Calculated properties

[HSE06 on r2SCAN geometries] amorphous oxide with a metal composition of In:Ga:Zn = 1:4:1, O atom (bonded to 3 Ga; 2.89 Å from the defect) at an O vacancy (charge +2; the missing O was bonded to 3 Ga; nearest metals Ga at 2.4 Å, Ga at 2.8 Å, Ga at 2.9 Å, Ga at 3.2 Å and Ga at 3.3 Å) (remark: such values missed their lab check; a learned potential made the glass; includes a lasting rearrangement of the glass): nuclear quadrupole coupling constant C_Q of ¹⁷O = 5.12 MHz
[r2SCAN meta-GGA] Cr at the bcc Mo Σ11 (113)[1-10] symmetric tilt boundary, one solute per 0.99 nm² of boundary area (remark: only its sign was checked against measurements): Δ(2γ_int) per solute atom in the Rice-Wang model, solute in the as-cleaved position (negative = embrittling) = 0.11 eV, change in work of separation per unit area (solute left in its as-cleaved position) = 0.02 J m⁻²
[r2SCAN with semicore states] non-crystalline In-Ga oxide of metal composition In:Ga = 2:1, 24 Ga atoms, defect-free quenched configuration #4 (remark: such values missed their lab check; a learned potential made the glass): mean absolute ⁷¹Ga quadrupolar coupling constant C_Q over all sites = 19.7 MHz, mean absolute value of C_Q (eQV_zz/h) for ⁷¹Ga in the 7 GaO4 units = 21.5 MHz, mean absolute value of C_Q (eQV_zz/h) for ⁷¹Ga in the 16 GaO5 units = 19.4 MHz
[DFT (PBEsol)] α-cristobalite SiO2(101) with 4.9 single silanols per nm², band of the Si-O stretch of OH bonded to Si (mixed with the bend of OH bonded to Si; motion of the slab's own bonds; the higher in wavenumber of 2 such; 2 modes per cell) at the reacting site after the step Hf-O-H* + SiMe3(NMe2) → Hf-O-SiMe3* + HNMe2 (earlier: HfCl4 binds at O-H and loses Cl as HCl, then H2O replaces the grafted group's Cl with OH, releasing HCl (three times)), 1.6 nm² cell (remark: another conformer than in r2SCAN+rVV10; the product may have lower forms): average interatomic distance in the bonds that stretch = 1.631 Å
[PBEsol on r2SCAN+rVV10 geometries] (10-10) slab in vacuum with 6 cation layers cleaved from bulk wurtzite AlN (space group P6_3mc), 3×2 cell, bare, 1 Ga_Al per 92 Å² cell, dopants in the outermost cation layer (remark: not checked against measurements): solution energy (taking up wurtzite GaN and giving off wurtzite AlN) = -0.314 eV per Ga, doping-induced change in the vacuum level difference (dopant-side surface minus opposite surface) = 0.04 eV
[r2SCAN on HSE06 geometries] beta-Ga2O3, Li substitutional on Ga adjacent to a Be substitutional on Ga, charge 0, spin 1/2, on the Ga site with 4 O at a mean 1.84 Å and the Ga site with 4 O at a mean 1.84 Å, about C1 symmetry, nucleus: Ga with 6 O at 1.94 to 2.09 Å, 3.23 Å from the atom with the most spin (remark: the isotropic part lacks core polarization; in a test radical the isotropic part was over 25% off the all-electron value): ⁶⁹Ga isotropic hyperfine coupling = -21.8 MHz, axial hyperfine coupling constant b of ⁶⁹Ga (with A∥ = a + 2b) = 0.44 MHz
[r2SCAN on HSE06 geometries] monoclinic HfO2 (P2_1/c, no. 14), H interstitial adjacent to a S substitutional on O, charge 0, spin 1/2, on the O site with 3 Hf at a mean 2.08 Å, about C1 symmetry, nucleus: O with 4 Hf at 2.14 to 2.28 Å, 4.58 Å from the atom with the most spin (remark: this charge is never the stable one; in a test radical the isotropic part was over 25% off the all-electron value): ¹⁷O A_iso = -13.6 MHz, anisotropic part b of the ¹⁷O hyperfine interaction (A∥ = a_iso + 2b) = -2.34 MHz
[HSE06 hybrid DFT] monoclinic ScAl7N8 (Cm, no. 8), Li substitutional on Sc, alloy with an ordered atomic arrangement: emission FWHM at 300 K for electron capture in charge state -1 = 0.60 eV
[r2SCAN+rVV10] P21/c monoclinic phase of ZrO2 with Ca dopants on 6.25% of cation sites and Mo co-dopants on 6.25%, zero stress, one Zr28Ca2Mo2O64 special quasirandom structure (SQS) (remark: not checked against measurements): shortest pseudocubic lattice parameter = 5.126 Å, second-longest pseudocubic lattice parameter = 5.239 Å, longest pseudocubic lattice parameter = 5.278 Å
[optB88-vdW//rev-vdW-DF2] Si2H6(ads) → SiH3SiH2(ads) + H(ads) on acetylacetonate-covered Ru(0001) (2.5 ligands/nm²), 1.59 nm² cell, acac: acetylacetonate (remark: the same calculation in rev-vdW-DF2 missed its lab check on clean surfaces' barriers; an adsorbate has partly split; an adsorbed state may be short-lived; it may split as it lands): intrinsic activation energy of the surface step, from the adsorbed reactant = 0.02 eV
[r2SCAN+rVV10 on rescaled rev-vdW-DF2 geometries] migration of atomic nitrogen out toward the stepped (211) face of iridium, most weakly bound atom of a 9.6 atoms/nm² N adlayer (7 per cell), the rest remaining adsorbed, from its most stable site at a depth of 2.15–4.3 Å to its most stable subsurface site within 2.15 Å of the surface (remark: not checked against measurements): overall energy barrier without zero-point correction = 1.44 eV
[r2SCAN meta-GGA] cubic AlAs, Ti substitutional on Al, most stable geometry for each charge state (remark: not checked against measurements): minimum principal component of the elastic dipole tensor for q = 0 (positive = expansive) = 2.1 eV, median of the three elastic dipole tensor eigenvalues for the defect with charge 0 (positive when the crystal tends to expand) = 2.1 eV, elastic dipole tensor, max. principal value (q = 0, > 0 for expansion) = 3.6 eV
[r2SCAN+rVV10 on rev-vdW-DF2 geometries] bare α-Al2O3(0001), ordered monolayer of the phosphonic acid C6H2F5O3P (R-PO(OH)2 → RPO3H* + H*, R = pentafluorophenyl, H* on a surface anion), 3.41 molecules per nm², 2 per cell (remark: this kind of calculation missed its lab check; such changes were mostly too negative; protons moved, so the layer isn't quite the equation's product; includes a rearrangement of the surface): work function shift ΔΦ on coating (vacuum-level step, excluding band bending) = 1.37 eV
[harmonic transition-state theory on rev-vdW-DF2] splitting of chemisorbed NiCl2 into adsorbed NiCl and a chlorine adatom on Al-terminated Ni2Al3(10-11) (remark: this method missed its lab check on barriers; it probably has a faster way to split): base-10 logarithm of the forward reaction rate constant in s⁻¹ at 200 °C = 11.2, base-10 logarithm of the forward reaction rate constant in s⁻¹ at 300 °C = 11.5, base-10 logarithm of the forward reaction rate constant in s⁻¹ at 400 °C = 11.6, lg(k_rev/s⁻¹) at 300 °C, site-normalised, unit coverages = 9.3, log10 γ at 300 °C, γ = reaction probability per gas-surface collision = 0.0
[HSE06 hybrid DFT] monoclinic InGaZnO4 (P2/m, no. 10), vacant Zn site adjacent to antisite Ga on the Zn sublattice, no cation disorder, net spin moment per supercell 1 μB in charge state 0 and 0 μB in charge state -1 (remark: one charge is never the lowest (negative U); such values missed their lab check): energy released on relaxing charge state 0 from the equilibrium geometry of charge state -1 to its own = 0.83 eV, Huang–Rhys factor in charge state 0, starting from the geometry of charge state -1 = 24, energy of the effective phonon mode at charge 0, 1D configuration coordinate for the 0/-1 transition = 28 meV, energy released on relaxing charge state -1 from the equilibrium geometry of charge state 0 to its own = 1.12 eV, Huang–Rhys factor in charge state -1, starting from the geometry of charge state 0 = 30, energy of the effective phonon mode at charge -1, 1D configuration coordinate for the 0/-1 transition = 33 meV
[r2SCAN meta-GGA] near-interface C vacancy at nitrided SiO2 on the polar faces of 4H-SiC, 3.2 Å into the 4H-SiC from interface 2, the C face, (000-1), of 4H-SiC against nitrided SiO2, at a site bonded to 4 Si (remark: one site in one model; includes a wider rearrangement of the stack; the carrier is trapped on other atoms nearby; involves a charge that breaks a bond of the interface's own; the same calculation in HSE06 missed its lab check): ε(+1/0) − E_VBM, 4H-SiC = 0.90 eV, ε(0/-1) − E_VBM, 4H-SiC = 2.07 eV